We ran r²SCAN ΔSCF on r²SCAN+rVV10 geometries on a surface Ru atom (bonded to H and 9 Ru, and to C of the adsorbate; level with the adsorbate-free surface's top heavy atom; one of 2 alike) beside reacted HfCp2Cl2 (split into C10H10ClHf (on Ru) and Cl (on Ru)) on pristine Ru(0001) (coverage 0.99 per nm²) (remark: its lab check passed, but had no case like this; other products may be lower) and found that its Fermi-referenced Ru 3d5/2 XPS binding energy calibrated to a single measured peak is 279.75 eV, its Ru 3d5/2 chemical shift referenced to the substrate's own Ru 3d5/2 line is -0.25 eV, its Ru 3d5/2 initial-state shift vs. the substrate line is -0.24 eV and its final-state contribution to the Ru 3d5/2 core-level shift relative to the substrate peak is -0.01 eV.

When a surface Ru atom (bonded to 6 Al and 4 Ru, and to 2 C of the adsorbate; 0.2 Å above the adsorbate-free surface's top heavy atom) beside reacted MgCp2 (split into C5H5Mg (on Al and Ru) and C5H5 (on Ru)) on clean RuAl(110) (coverage 1.00 per nm²) is calculated with PBEsol ΔSCF on r²SCAN+rVV10 geometries (remark: its lab check passed, but had no case like this; its calibration, in a metal, may not carry over; other products may be lower), the Fermi-referenced Ru 3d5/2 XPS binding energy calibrated to a single measured peak is 278.98 eV.

When a surface Ru atom (bonded to 5 O; 1.4 Å below the surface's top heavy atom; one of 6 alike) of bare RuO2(110) is calculated with PBEsol ΔSCF on r²SCAN+rVV10 geometries (remark: its calibration, in a metal, may not carry over), the Fermi-referenced Ru 3d5/2 XPS binding energy calibrated to a single measured peak is 280.47 eV.

We ran r²SCAN ΔSCF on r²SCAN+rVV10 geometries on a Ru atom (in C8H10O2Ru; bonded to 6 C, and to 2 W of the surface) of reacted tricarbonyl(2,3-dimethylbutadiene)ruthenium (split into C8H10O2Ru (on W) and CO (on W)) on pristine W(110) (coverage 0.88 per nm²) (remark: its lab check passed, but had no case like this; its calibration, in a metal, may not carry over; other products may be lower; less sure for a transition metal in a compound) and found that its Fermi-referenced Ru 3d5/2 XPS binding energy calibrated to a single measured peak is 280.40 eV.

When a Ru atom (in C2HO3Ru; bonded to 2 C and O, and to 2 O of the surface) of the adsorbed product of the step O-Ru(C5H5)(CO)2* + H2O → O-Ru(OH)(CO)2* + CpH (earlier: RuCpEt(CO)2 binds at O-H and loses Et as C2H6) on α-cristobalite SiO2(101) with 4.9 single silanols per nm² (coverage 0.61 per nm²) is calculated with HSE06 ΔSCF on r²SCAN+rVV10 geometries (remark: its lab check passed, but had no case like this; its calibration, in a metal, may not carry over; the product may have lower forms; less sure for a transition metal in a compound), the E_B(Ru 3d5/2) (adsorbate-free surface E_vac = 0, calibrated to one experimental line) is 289.59 eV.

When a Ru atom (in C7H10Ru; bonded to H and 5 C, and to 2 Si of the surface) of the adsorbed product of the step Si-H* + Ru(EtCp)(dmpd) → Si-Ru(EtCp)* + Hdmpd (dmpd = 2,4-dimethylpentadienyl) on silicon (100) surface in the 2×1 reconstruction with one hydrogen atom bonded to each dimer atom (coverage 0.85 per nm²) is calculated with r²SCAN ΔSCF on r²SCAN+rVV10 geometries (remark: its lab check passed, but had no case like this; its calibration, in a metal, may not carry over; the product may have lower forms; less sure, as electrons probably drifted into a level that the hole pulls down; less sure for a transition metal in a compound), the E_B(Ru 3d5/2) (adsorbate-free surface E_vac = 0, calibrated to one experimental line) is 284.70 eV.

We ran RPBE ΔSCF on r²SCAN+rVV10 geometries on a Ru atom (bonded to 6 C, and to 4 Mo of the surface) of intact adsorbed Ru(EtCp)2 on pristine Mo(110) (coverage 0.89 per nm²) (remark: its lab check passed, but had no case like this; partly dissociated, with a bond stretched by over 18%; its calibration, in a metal, may not carry over; less sure for a transition metal in a compound) and found that its Fermi-referenced Ru 3d5/2 XPS binding energy calibrated to a single measured peak is 279.66 eV.